First-principles data

Calculations on a Sb substitutional on Ir in trigonal IrSn [P-3m1, no. 164] (1 out of 18) with HSE yield an average DOS within approximately ±0.4 eV of the Fermi level of 0.313 states/eV per atom.